| Formula | Symmetry | System | Theory | Remark | Result |
|---|---|---|---|---|---|
| SiI3N(C(CH3)(NCH(CH3)2))(CH(CH3)2) adsorbed on Ni-terminated δ-Ni2Si(100) (axes b < a < c) | - | - | detailed balance with unit sticking on r2SCAN+rVV10//rev-vdW-DF2 | the same calculation in rev-vdW-DF2 missed its lab check on binding energies; a lower, chelated state may have been missed | common logarithm of the desorption rate coefficient k_des in s⁻¹ at 200 °C -3.1; common logarithm of the desorption rate coefficient k_des in s⁻¹ at 300 °C 0.9; common logarithm of the desorption rate coefficient k_des in s⁻¹ at 400 °C 3.7 |
| pristine MgO(100) surface | - | reaction Mg* + HCOOH(g) → Mg(HCOO)* + H* (on O) at a top Mg atom (originally bonded to 5 O), 1.41 nm² supercell | RPBE//r2SCAN+rVV10 | not checked against measurements | reaction energy of the ligand uptake step -0.78 eV |
| clean Mo(110) surface | - | MoO2Br2 adsorbed on a full inhibitor layer of acetylacetone (enol) (bound by Hacac → C5H7O2* + ½ H2; 3.3 per nm²), surface cell area 1.54 nm² | transition-state theory on rev-vdW-DF2//r2SCAN+rVV10 | not checked against measurements; it binds more strongly between the inhibitors; rates may be too high at low temperature; the adsorbed precursor is ionized, so this holds only at about one per cell; with estimated vibrations | Arrhenius parameter E_a of molecular desorption at 400 °C 0.55 eV; log10 of the molecular desorption rate constant in s⁻¹ at 250 °C 11.6; log10 of the molecular desorption rate constant in s⁻¹ at 400 °C 12.8 |
| wurtzite AlN with Lu on 16.7% of the cation sites | - | (0001) film at -1% biaxial strain, one quasi-random Al40Lu8N48 cell, single domain | DFT (LDA) | not checked against measurements | C11 340 GPa; C12 156 GPa; C13 131 GPa; C33 302 GPa; C44 93 GPa |
| ScAl7N8 | Cm | B on Sc's site, an ordered alloy | r2SCAN with HSE06 band edges | a further charge may be stable | stable dopant charge state q (the only one) 0.00 e |
| Rh(CH2CHCH2)(CO)2 on MnP-type RhSi(011), Si-terminated, in the b < a < c axis setting | - | - | detailed balance with unit sticking on RPBE//rev-vdW-DF2 | the same calculation in rev-vdW-DF2 missed its lab check on binding energies | common logarithm of the desorption rate coefficient k_des in s⁻¹ at 200 °C 9.2; common logarithm of the desorption rate coefficient k_des in s⁻¹ at 300 °C 10.9; common logarithm of the desorption rate coefficient k_des in s⁻¹ at 400 °C 12.2 |
| nitrogen substituting for oxygen in amorphous InGaZnO4 | - | nearest neighbors of the original O atom: Ga (1.86 Å), In (2.17 Å), Zn (2.18 Å), Zn (2.19 Å) | HSE06 (relaxed in HSE06) | a learned potential made the glass; not checked against measurements, and a related check on crystals missed; one site in one model | ΔE_rxn of O vacancy filling (½N2 reference, charge 0 → -1, E_F = E_C, negative when favored) 0.22 eV; ΔE_rxn of O vacancy filling (½N2 reference, charge +2 → -1, E_F = E_C, negative when favored) 0.13 eV |
| amorphous Al2O3 with 7.2 OH per 100 Å² of surface | - | reaction C6H6O3P* + H* → C6H6 + HO3P* at a full inhibitor layer of phenylphosphonic acid (bound by PhPO3H2 + OH* → PC6H6O3* + H2O; 3.6 per nm²), surface cell area 1.11 nm² | transition-state theory on HSE06-D3(BJ)//r2SCAN+rVV10 | r2SCAN+rVV10 missed its lab check on layers' densities and losses; a higher saddle may lie on the way; one patch of a glass that a learned potential made; the loss may only thin the layer; the slab has a lower form | log10 of the net rate per site in s⁻¹ at 150 °C, ignoring competing reactions -18.9; log10 of the net rate per site in s⁻¹ at 250 °C, ignoring competing reactions -12.7; log10 of the net rate per site in s⁻¹ at 350 °C, ignoring competing reactions -8.6; log10 of the net rate per site in s⁻¹ at 450 °C, ignoring competing reactions -5.6 |
| bare NiSi(010), in the setting Pnma, whose b is the shortest axis | - | Hf atom (bonded to 4 Cl, and to 2 Ni and Si of the surface) of intact adsorbed HfCl4, coverage 0.89 per nm² | RPBE ΔSCF on r2SCAN+rVV10 geometries | not checked against measurements; the thin slab distorts; the surface is metastable, as it has a lower form; less sure for a transition metal in a compound | ΔE_B(Hf 4f7/2) relative to Hf bound to 4 Cl in HfCl4(g), with the adsorbate-free work function φ added to the Fermi-referenced E_B -3.26 eV |
| Ge dangling bond with three Ge back-bonds in the near-interface region of Ge(001) covered by Al2O3 | - | interface 1 (Al2O3 on the upper Ge(001) face), 0.3 Å into the Ge | DFT (r2SCAN) | one site in one model; shallow levels aren't counted; includes a wider rearrangement of the stack | equilibrium charge state for any Fermi level position in the Ge gap 1 e |
| pair of neutral Sc and Pt atoms in vacuum | - | lowest-lying state found, classical elastic scattering, repulsive part of the interaction, vs. relative kinetic energy | scalar-relativistic r2SCAN | not checked against measurements | momentum-transfer cross section at 100 eV 4.11 Å²; momentum-transfer cross section at 300 eV 2.69 Å²; momentum-transfer cross section at 1000 eV 1.53 Å²; momentum-transfer cross section at 3000 eV 0.819 Å² |
| clean Si(001)-(2×1) surface with rebonded SB step edges | - | reaction AsH3(g) → AsH2* + H* (dissociative adsorption) at the two atoms of the upper terrace's last dimer (bare Si and bare Si), 4.73 nm² supercell | transition-state theory on HSE06-D3(BJ)//r2SCAN+rVV10 | r2SCAN+rVV10 missed its lab check on barriers; the steps were kept buckled, though a level form with spins is lower in some methods | log10 of the reaction rate per free site in s⁻¹ from the gas at 1 Torr and 800 °C 4.4; log10 of the reaction rate per free site in s⁻¹ from the gas at 1 Torr and 1000 °C 4.2; log10 of the rate coefficient in s⁻¹ for crossing the barrier out of the adsorbed state at 400 °C 8.8; log10 of the rate coefficient in s⁻¹ for crossing the barrier out of the adsorbed state at 600 °C 9.7; log10 of the rate coefficient in s⁻¹ for crossing the barrier out of the adsorbed state at 800 °C 10.3; log10 of the rate coefficient in s⁻¹ for crossing the barrier out of the adsorbed state at 1000 °C 10.7 |
| diamond-cubic Ge | Fd-3m | Al on Ge's site next to N on Ge's site, at the measured lattice, charge -2 | DFT (r2SCAN) | such values missed their lab check; one k-point can split like atoms by about 0.3 eV | Ge 2p core-electron binding energy shift ΔCEBE referenced to defect-free bulk (initial-state model, mean of 2 atoms at a distance of 2.5 Å from the defect centre) 0.00 eV; initial-state Ge 2p BE shift vs. pristine bulk (one atom, 2.8 Å from defect center) -0.91 eV; initial-state Ge 2p BE shift vs. pristine bulk (one atom, 3.1 Å from defect center) -1.07 eV; Ge 2p core-electron binding energy shift ΔCEBE referenced to defect-free bulk (initial-state model, mean of 2 atoms at a distance of 3.2 Å from the defect centre) -0.70 eV; Ge 2p core-electron binding energy shift ΔCEBE referenced to defect-free bulk (initial-state model, mean of 2 atoms at a distance of 3.8 Å from the defect centre) -0.47 eV; Ge 2p core-electron binding energy shift ΔCEBE referenced to defect-free bulk (initial-state model, mean of 2 atoms at a distance of 3.9 Å from the defect centre) -0.46 eV |
| amorphous indium gallium zinc oxide with an atomic ratio of In:Ga:Zn = 2:1:1 | - | O atom (bonded to 1 In and 2 Ga; 2.93 Å from the defect) at an O vacancy (charge +2; the missing O was bonded to 2 In and 2 Zn; nearest metals Zn at 2.2 Å, Zn at 2.4 Å, In at 2.5 Å, In at 2.7 Å and Ga at 2.9 Å) | DFT (r2SCAN) | not checked against measurements; a learned potential made the glass; includes a lasting rearrangement of the glass; without the cell's charged background, about 0.2 eV higher per unit of positive charge; with the core hole its sign may differ | initial-state contribution to the O 1s binding energy shift from the average over O atoms in the defect-free film -0.36 eV; initial-state O 1s core-level binding energy shift relative to the same atom in the defect-free structure 0.19 eV |
| Se site substituted by O2 in free-standing 2D 1T-ZrSe2 | - | - | hybrid DFT (HSE06) | the defect holds the carrier little better than the perfect sheet does; the same atoms are lower as another defect; such values missed their lab check | (+2/0) thermodynamic transition level above the valence band edge -0.45 eV; (+2/0) thermodynamic transition level below the conduction band edge 1.66 eV; Fermi-level position of the +2/0 charge-state transition, with the vacuum level as zero -6.63 eV |
| reaction Ru(EtCp)(dmpd)* + O* → Ru(CH3C(CH)CHC(CH2)CH3)(EtCp)* + OH* on Ru(0001) precovered with 7.5 O per nm² | - | 1.59 nm² cell, dmpd: 2,4-dimethylpentadienyl | rev-vdW-DF2 | this method missed its lab check on clean surfaces' barriers | barrier height from the separately adsorbed reactants 0.76 eV |
| F/NH-terminated amorphous Si3N4 (4.3 F nm⁻², 4.3 NH nm⁻²) | - | reaction N-H* + Ru(tmm)(CO)3 → N-Ru(CO)3(tmm·H)* (Ru(tmm)(CO)3 = tricarbonyl(trimethylenemethane)ruthenium), surface cell area 1.16 nm² | ωB97M-V//r2SCAN+rVV10 | not checked against measurements; its edge-sharing tetrahedra may be unusually reactive; one patch of a glass that a learned potential made; the slab has a lower form | reaction energy from the separated reactants to the adsorbed products -0.49 eV |
| surface reaction cyclo[CH2CH2CH2CH2CH2CH2](ads) → cyclo[CH2CH2CH2CH2CH2CH](ads) + H(ads) on Cu(111) | - | - | r2SCAN+rVV10//rev-vdW-DF2 | the same calculation in rev-vdW-DF2 missed its lab check | activation energy (E_a) relative to the adsorbed reactant state 1.38 eV; transition-state energy referenced to the vapor-phase reactant 0.74 eV |
| interstitial H near the interface of Si3N4 on Si(001) | - | 0.2 Å into the Si from interface 2, bonded to 1 N at charge +1, bonded to 1 Si at charge -1 | TASK | one site in one model; one charge is only metastable; includes a wider rearrangement of the stack; its depth differs with its charge; the same calculation in HSE06 missed its lab check | +1/0 trap level above the silicon valence band edge 2.98 eV; +1/-1 trap level above the silicon valence band edge 1.37 eV |
| amorphous In-Ga-Zn oxide (In:Ga:Zn = 3:1:2) | - | In atom (bonded to 5 O; to 6 O without the defect; 2.27 Å from the defect) at an O vacancy (charge +2; the missing O was bonded to 2 In and 2 Zn; nearest metals Zn at 1.9 Å, In at 2.2 Å, In at 2.3 Å, Zn at 2.5 Å and In at 3.6 Å) | HSE06 on r2SCAN geometries | such values missed their lab check, which had only other elements; a learned potential made the glass | ¹¹⁵In quadrupole coupling C_Q (eQV_zz/h) 174 MHz |
| an isolated pair of neutral Ti and Ru atoms | - | lowest electronic state found, relative to the separate atoms | scalar-relativistic Hartree-Fock | not checked against measurements | potential energy of interaction with the atoms 0.25 Å apart 9988.9 eV; potential energy of interaction with the atoms 0.3 Å apart 6652.0 eV; potential energy of interaction with the atoms 0.35 Å apart 4448.7 eV; potential energy of interaction with the atoms 0.4 Å apart 3100.1 eV; potential energy of interaction with the atoms 0.45 Å apart 2231.4 eV; potential energy of interaction with the atoms 0.5 Å apart 1642.0 eV |
| ZrN | Fm-3m | free-standing 0.44 nm diameter [111] nanowire, 10 atoms per repeat, as Zr5N5, 300 K, current along the wire | DFT (r2SCAN) | not checked against measurements; magnetic here, unlike the bulk, perhaps spuriously | ballistic conductance G_b with E_F shifted by -0.2 eV 0.0050 G₀; ballistic conductance G_b with E_F shifted by -0.1 eV 0.0001 G₀; ballistic conductance G_b with E_F shifted by +0.1 eV 0.0001 G₀; ballistic conductance G_b with E_F shifted by +0.2 eV 0.0063 G₀ |
| clean Pt(111) surface | - | reaction HfCp2Cl2 → Hf(C5H5)Cl2* + C5H5* (HfCp2Cl2 = dichlorobis(cyclopentadienyl)hafnium), surface cell area 1.07 nm² | r2SCAN+rVV10 | this method missed its lab check on barriers; its electronic state is in doubt; the saddle covers only part of the step; the saddle may be that of another motion | E_TS relative to the separated reactants -1.18 eV |
| 3C-SiC | F-43m | Ni on Si's site, in its lowest form at each charge | hybrid DFT (HSE06) | not checked against measurements | (+1/0) thermodynamic transition level above the valence band edge 0.51 eV; pressure coefficient of the (+1/0) charge transition level with respect to the valence band edge 7 meV/GPa; pressure coefficient of E_C − ε(+1/0) -10 meV/GPa |
| a-InGaO (In:Ga = 1:1) | - | Ga atom (bonded to 5 O; 2.79 Å from the defect) at interstitial H (charge -1; as a hydroxyl; nearest metals Ga at 2.5 Å, In at 2.6 Å, Ga at 2.8 Å, In at 3.2 Å and In at 3.3 Å) | DFT (r2SCAN) | not checked against measurements; a learned potential made the glass; metals trap two of the electrons, and in HSE06 such forms are almost never as stable as charge +1; without the cell's charged background, about 0.2 eV higher per unit of positive charge; with the core hole its sign may differ | initial-state contribution to the Ga 1s binding energy shift from the average over Ga atoms in the defect-free film -0.19 eV; initial-state Ga 1s core-level binding energy shift relative to the same atom in the defect-free structure 0.12 eV |
| gaseous V(O)H | - | name: hydridooxovanadium | ωB97M-V//ωB97X-D3(BJ) | not checked against measurements | first vertical ionization energy 8.63 eV; adiabatic ionisation energy 8.24 eV; EA (vertical) 1.10 eV; adiabatic electron affinity E_ea 1.21 eV; vertical detachment energy of the anion 1.30 eV |
| ZnO | - | scandium-for-zinc substitution (Sc(Zn)), charge +1, atom: O with 1 Sc at 2.00 Å and 3 Zn at 2.02 Å, 2.0 Å from the defect | PBEsol ΔSCF on r2SCAN geometries | such values missed their lab check | O 1s binding energy shift with respect to the pristine bulk 0.63 eV |
| gas-phase dissociative electron attachment e⁻ + MoCpCl(CO)3 → MoCpCl(CO)2⁻ + CO | - | - | PBE0-D3(BJ)//ωB97X-D3(BJ) | not checked against measurements | thermochemical threshold at 0 K -0.81 eV |
| bond scission of adsorbed CHCHC(CHC)CHC that gives CCHC(CHC)CHC* and H* on cobalt (0001) | - | - | rev-vdW-DF2 | this method missed its lab check | activation energy (E_a) relative to the adsorbed reactant state 0.52 eV |
| bare W(110) | - | reaction HfI4 → HfI3* + I* at a full inhibitor layer of aniline (bound by aniline → C6H6N* + ½ H2; 2.0 per nm²), less one molecule per cell,, 1.48 nm² cell | rev-vdW-DF2//r2SCAN+rVV10 | not checked against measurements | reaction energy from the separated reactants to the adsorbed products -4.31 eV |
| conversion of Sc(OH)2(NHSc(OH)2(H2O))(H2O) into Sc(OH)2(OOH)(H2O) and Sc(OH)2(NH2)(H2O) by reaction with H2O2 in water | - | 1 M undissociated species in pure water, implicit solvent only | LC-ωPBE-D3(BJ)/SMD//B3LYP-D4 | checked against only a few measurements | free energy of reaction ΔG_r (T = 25 °C) -54.5 kJ/mol |
| silylation channel of the gas-phase SiH2I2 + Si2H6 reaction leading to SiH3SiHI2 + SiH4 | - | - | PW6B95-D3(BJ)//ωB97X-D3(BJ) | not checked against measurements | enthalpy of the singlet transition state relative to the separated reactants at 298 K 217.0 kJ/mol |